Crystal; Symmetry; System; Functional; Remark; Result
conversion of adsorbed CH3CH(CH3)OH to adsorbed CH3CH(CH3)O plus adsorbed hydrogen on Ru(0001) covered beforehand by 0.6 p-cymene per nm²; -; 1.59 nm² cell, cymene: p-cymene; rev-vdW-DF2; -; "O–H distance in the transition state, breaking bond 1.42 Å; absolute value of the transition-state imaginary frequency, frozen slab 1176 cm^-1; q_Bader(ads) at the TS -0.37 e; zero-point energy correction to the forward activation energy -0.24 eV"
the gas-phase dissociation CoCp(PMe3)⁺ → Co(PMe3) + Cp⁺; -; -; ωB97M-V//ωB97X-D3(BJ); "not checked against measurements; a ground state's spin is unsure; spin-contaminated"; fragmentation energy at 0 K 6.45 eV
C on Si's site with added H near the interface of pseudomorphic Si0.75Ge0.25 on Si(001); -; in the Si0.75Ge0.25, 3.4 Å away from interface 1; HSE06; one site in one model; "net spin moment, q = 0 1 μ_B; highest Hirshfeld atomic spin density, on Si, q = 0 0.44 μ_B"
polar orthorhombic (Pca21) HfO2 with Na on 6.25% of the cation sites and compensating vacancies on 4.69% of the O sites; -; stress-free, one quasi-random Hf30Na2O61 cell, uniform polarization reversal with oxygen crossing the cation planes, through Pbcm; LDA; "the same calculation in r2SCAN+rVV10 missed its lab check; real films switch at far lower fields"; "ideal coercive field from the steepest point of the switching energy profile, forward 23.5 MV/cm; backward intrinsic coercive field (maximum-slope estimate from the switching path) 20.5 MV/cm"
SiH2C(CH3)(NCH3)2* on NiSi(010) (Ni/Si termination, cell with b < a < c); -; -; RPBE//rev-vdW-DF2; the same calculation in rev-vdW-DF2 missed its lab check; formation energy ΔEf with respect to gaseous CH4, NH3, SiH4 and H2 4.76 eV
hexagonal ZrB2 (zirconium boride); P6/mmm, no. 191; antimony at the boron position; r2SCAN; -; "Bader charge on Sb -0.75 e; magnetic moment on the Sb atom 0 μ_B; relaxation volume ΔV_rel 19.4 Å^3; closest Sb-B contact 2.12 Å; closest Sb-Zr contact 2.69 Å"
monoclinic hafnium(IV) oxide; -; tungsten at the hafnium position adjacent to carbon at the oxygen position, charge -1, spin 1/2, on the O site with 4 Hf at a mean 2.20 Å, about C1 symmetry, nucleus: Hf with 6 O at 2.06 to 2.24 Å and 1 C at 2.29 Å, 3.53 Å from the atom with the most spin; r2SCAN on HSE06 geometries; -; atomic spin population (Voronoi partitioning) -0.006 electrons
amorphous In-Ga oxide (In:Ga = 2:1); -; "Ga atom (bonded to 4 O; 2.76 Å from the defect) at interstitial H (charge -1; as a hydroxyl; nearest metals Ga at 2.4 Å, In at 2.6 Å, Ga at 2.8 Å, In at 3.0 Å and In at 3.1 Å)"; r2SCAN; "not checked against measurements; a learned potential made the glass; metals trap two of the electrons, and in HSE06 such forms are almost never as stable as charge +1; without the cell's charged background, about 0.2 eV higher per unit of positive charge; with the core hole its sign may differ"; "initial-state Ga 1s core-level binding energy shift relative to the Ga average in the defect-free film -0.24 eV; initial-state Ga 1s core-level binding energy shift relative to the same atom in the defect-free structure -0.26 eV"
aqueous acid attack by H3O⁺ on cluster-modeled SiO2 (SiF3-OSi(OH)3) with hydrolytic Si-O bond rupture; -; explicit solvation by 6 further H2O, 1 mol dm⁻³ etchant, by an associative mechanism; B3LYP-D4/C-PCM; "this method missed its lab check; probably too high, as the hydronium must stay beside the bond"; ΔG(lower → upper point) at T = 25 °C using the barrier-determining pair from ωB97M-V 32.9 kJ mol⁻¹
OH-covered wurtzite ZnO(0001) with 5.6 bridging OH groups per nm²; -; reaction O-H* + In(acac)3 → O-In(acac)2* + Hacac (first ligand exchange), periodic surface cell, 1.08 nm²; rev-vdW-DF2//r2SCAN+rVV10; "r2SCAN+rVV10 missed its lab check on barriers; a higher saddle may lie on the way; crowded by its periodic images; the polar slab has an unscreened field"; "energy barrier measured from the adsorbed state 0.85 eV; ETS relative to separated reactants -1.33 eV; Eb,rev referenced to the adsorbed products 0.14 eV"
NH2 adsorbed on Pt(111), with a quarter layer of O in fcc hollows (2×2); -; coverage 0.94 per nm², intact; vdW-DF2; not checked against measurements; E_ads (negative for stable adsorption) -2.03 eV
bare β-Si3N4(0001); -; reaction ZrCl4 → ZrCl3* + Cl* (dissociative adsorption), slab area 1.50 nm² per cell; r2SCAN+rVV10; not checked against measurements; "adsorption energy prior to reaction (negative values indicate binding) -5.96 eV; reaction energy referenced to the separated reactants, for the most favourable site found -6.31 eV"
cubic CoSi (cobalt monosilicide); P2_13, no. 198; V_Co–P complex; RPBE on rescaled r2SCAN geometries; not checked against measurements; "common logarithm of the vacancy content per matrix atom that puts half of the P in P–vacancy complexes at 100 °C -41.8; common logarithm of the vacancy content per matrix atom that puts half of the P in P–vacancy complexes at 400 °C -23.1; common logarithm of the vacancy content per matrix atom that puts half of the P in P–vacancy complexes at 800 °C -14.5"
amorphous In-Zn oxide (In:Zn = 5:1); -; "O atom (bonded to 3 In and 1 Zn; 3.16 Å from the defect) at interstitial H (charge +1; as a hydroxyl; nearest metals In at 2.5 Å, In at 2.6 Å, In at 2.7 Å, In at 2.8 Å and In at 3.2 Å)"; r2SCAN; "such values missed their lab check; a learned potential made the glass"; "¹⁷O quadrupolar coupling constant C_Q -2.21 MHz; asymmetry ηQ of the quadrupole coupling tensor 0.85"
H diffusion into the Rh(100) surface; -; 15.5 hydrogen adatoms per square nanometer (9 per cell), all left on the surface but the most weakly bound, which moves from its best surface site to its best buried site no deeper than 2.15 Å; r2SCAN+rVV10 on rescaled rev-vdW-DF2 geometries; not checked against measurements; overall electronic energy barrier (w/o ZPVE) 0.91 eV
cubic RuAl (ruthenium monoaluminide); Pm-3m, no. 221; self-supporting film (orientation (111), thickness 1.12 nm), 13 atomic planes, Al termination on each side, ordered O adsorption on the top surface at 6.5 atoms nm⁻², [10-1] transport at 300 K; PBEsol on rescaled r2SCAN geometries; not checked against measurements; "conductance per unit width in the ballistic limit 11.1 G₀/nm; ballistic conductance per unit cross-sectional area 0.770 ×10¹⁵ S/m²; area-normalized ballistic conductance relative to bulk 0.562; σ/σ_bulk in the constant relaxation time approximation with τ = τ_bulk 0.302; ballistic conductance normalised by that of the bare film for the same transport direction 1.07"
amorphous In-Ga-Zn oxide (In:Ga:Zn = 1:4:1); -; "O atom (bonded to 1 In, 1 Ga and 1 Zn; 2.82 Å from the defect) at interstitial H (charge -1; as H on metal; nearest metals Zn at 1.7 Å, In at 1.8 Å, Ga at 2.8 Å, Ga at 2.9 Å and Ga at 3.4 Å)"; r2SCAN; "such values missed their lab check; a learned potential made the glass; usually not the lowest form at this charge"; "¹⁷O quadrupolar coupling constant C_Q 3.57 MHz; asymmetry ηQ of the quadrupole coupling tensor 0.73"
4H-carborundum; -; vanadium at the silicon position, most stable configuration of each charge state; r2SCAN; "its two charges lie on unlike sites or axes; not checked against measurements"; "trap level Et − Ev (+1/0) 0.96 eV; pressure coefficient of the (+1/0) transition level relative to the valence band maximum 10 meV/GPa; pressure coefficient of EC − ε(+1/0) -8 meV/GPa"
corundum (aluminum(III) oxide); -; rhenium at the aluminum position, charge -1, spin 1/2, about C1 symmetry, nucleus: Al with 6 O at 1.85 to 2.00 Å, 3.55 Å from the atom with the most spin; r2SCAN on HSE06 geometries; the isotropic part lacks core polarization; "a_iso(²⁷Al) 18.4 MHz; ²⁷Al dipolar hyperfine coupling b (A∥ = a_iso + 2b) 1.30 MHz"
aniline (C6H5NH2) adsorbed on the clean (110) surface of IrO2; -; not dissociated, surface concentration 0.83E14 cm-2; r2SCAN+rVV10; "this method missed its lab check; the thin slab distorts"; E_ads (negative for stable adsorption) -3.60 eV
Si0.5Ge0.5(100)-(2×1), with one Cl on each dimer atom; -; "C atom (bonded to 3 H and N; C-N 1.45 Å; one of 6 alike) of intact adsorbed Hf(NMe2)4, coverage 0.82 per nm²"; PBEsol ΔSCF on r2SCAN+rVV10 geometries; "not checked against measurements; one random arrangement of the alloy; at best metastable, as a reacted form is lower"; core-level C 1s binding-energy shift relative to C bonded to 3 H and N in gaseous Hf(NMe2)4, a mean over 8 such atoms 0.09 eV
S absorbed interstitially just under the Si-terminated (112) surface of WSi2 (tetragonal); -; 1.2 S nm⁻², minimum-energy subsurface site no deeper than 2.15 Å; rev-vdW-DF2; metastable, as a structure with a displaced host atom lies over 1 eV lower; "largest host-lattice atomic displacement u_max 1.08 Å; host-lattice strain energy 4.73 eV"
amorphous Ga-Zn oxide (Ga:Zn = 1:1); -; "O atom (bonded to 1 Ga and 2 Zn; 2.52 Å from the defect) at an O vacancy holding two H (charge +2; as one H on metal and a hydroxyl; the missing O was bonded to 2 Ga and 1 Zn; nearest metals Zn at 1.7 Å, Ga at 1.8 Å, Ga at 3.0 Å, Ga at 3.1 Å and Ga at 3.6 Å)"; r2SCAN; "such values missed their lab check; a learned potential made the glass; includes a lasting rearrangement of the glass"; "¹⁷O quadrupolar coupling constant C_Q 3.94 MHz; asymmetry ηQ of the quadrupole coupling tensor 0.44"
amorphous mixed oxide of indium, gallium and zinc in the atomic proportions 4:2:3; -; "In atom (neighbours O at 2.07, 2.10, 2.17, 2.22 and 2.24 Å; nearest metal In at 3.26 Å; 4.4 Å from the defect) at an O vacancy holding one H (charge 0; as H on metal; the missing O was bonded to 3 In; nearest metals In at 2.0 Å, In at 2.0 Å, In at 2.3 Å, Zn at 2.8 Å and Zn at 3.0 Å)"; r2SCAN; "not checked against measurements; a learned potential made the glass; it may ionize in a larger cell; this method's Ga and In couplings were 30 to 70% too small in two measured radicals; the isotropic part lacks core polarization; this form is never the stable one in HSE06"; "¹¹⁵In isotropic hyperfine coupling constant 181 MHz; principal ¹¹⁵In hyperfine coupling constant of least magnitude 180 MHz; intermediate-magnitude principal value of the ¹¹⁵In hyperfine tensor 180 MHz; largest-magnitude eigenvalue of the In-115 hyperfine matrix 182 MHz"
glassy ZnSnO3; -; reaction Zn-O + NH3 → Zn-NH2 + H-O of one molecule with one Zn-O bond, at one 2.1 Å bond picked as typical, with the attacked Zn bonded to 6 O, and the leaving O to 3 Zn and 1 Sn at angles of 89°, 107° and 148° to the bond, at the transition state; r2SCAN+rVV10; "a learned potential made the glass; other bonds change too"; "QTAIM charge of the attacked Zn center 1.34 e; Bader charge on the leaving O atom -1.27 e; Bader charge of the molecule-derived N -1.37 e; q_Bader(transferred H) 0.56 e"
amorphous In-Zn mixed oxide with a molar In-to-Zn ratio of 1:1; -; "H atom (neighbours Zn at 1.60 Å (which has 3 O), In at 2.02 Å (5 O); nearest O at 2.38 and 2.69 Å) at interstitial H (charge -1; as H on metal; nearest metals Zn at 1.6 Å, In at 2.0 Å, Zn at 2.4 Å, Zn at 2.7 Å and Zn at 3.1 Å)"; HSE06 on r2SCAN geometries; "such values missed their lab check, which had only other elements; a learned potential made the glass; usually not the lowest form at this charge; includes a lasting rearrangement of the glass"; "C_Q(²H) 0.059 MHz; asymmetry ηQ of the quadrupole coupling tensor 0.27"
zinc-blende InP; F-43m; C on In's site, charge -1, C relaxed off the site; PBEsol; "rough, as its electronic state depends on the k-points; the force constants are rough"; "C–P bond-stretching force constant k (3 closest P among the neighbours of C and of its original site) 10.3 eV/Å²; stretching constant k(C–P) for the 4th nearest P among atoms neighboring C or its starting site 0.2 eV/Å²"
AlN (aluminium nitride); -; potassium at the aluminum position, charge -2, atom: N with 3 Al at 1.79 to 1.80 Å and 1 K at 2.37 Å, 2.4 Å from the defect; HSE06 ΔSCF on r2SCAN geometries; such values missed their lab check; N 1s core-level shift (CLS) referenced to the ideal bulk crystal -2.45 eV
a single Pb adatom on bare TaC(100); -; -; r2SCAN+rVV10; -; "adatom–C bond length (shortest) at the lowest-barrier diffusion transition state 2.70 Å; perpendicular height at the transition state for the most favourable hop, referenced to the clean surface's highest atom 2.24 Å; q_Bader(TS), lowest-barrier hop 0.16 e; magnitude of the adatom's Hirshfeld spin moment at the transition state of the lowest-barrier hop 0.00 μ_B"
missing oxygen atom near the interface of o-HfO2(100) on a-SiO2; -; 5.0 Å into the amorphous SiO2 from interface 1, total charge 0, reaction: Si-Si + H2O → Si-OH + H-Si; HSE06 + transition-state theory with a kT/h prefactor; "one path at one site in one model; may include a change elsewhere in the stack; the products have a lower arrangement; not checked against measurements"; "common logarithm of the zero-point-corrected back-reaction rate in s⁻¹ at 125 °C -17.6; common logarithm of the zero-point-corrected back-reaction rate in s⁻¹ at 400 °C -4.9"
amorphous In-Ga-Zn oxide (In:Ga:Zn = 2:3:1); -; "O atom (bonded to 2 In and 1 Ga; 3.15 Å from the defect) at an O vacancy (charge 0; the missing O was bonded to 2 In and 2 Ga; nearest metals Ga at 1.7 Å, In at 1.9 Å, Ga at 2.6 Å, In at 2.7 Å and Ga at 3.6 Å)"; r2SCAN; "such values missed their lab check; a learned potential made the glass"; "¹⁷O quadrupolar coupling constant C_Q 4.85 MHz; asymmetry ηQ of the quadrupole coupling tensor 0.64"
amorphous mixed oxide of indium, gallium and zinc in the atomic proportions 3:1:1; -; O atom (neighbours Zn at 1.93 Å (which has 4 O), In at 2.08 Å (5 O), In at 2.09 Å (5 O)), quenched structure 8, no defects, broadening of 1 eV, energy axis shifted so the ZnO peak matches experiment; r2SCAN with half a core hole; "not checked against measurements; a learned potential made the glass"; "O K-edge absorption intensity at the top of peak 1 of 3 (as a cross section) 1.16 Mb; O K-edge XAS peak cross-section (peak 2 of 3) 0.74 Mb; maximum cross-section of the 3rd of 3 peaks in the O K-edge absorption spectrum 0.52 Mb"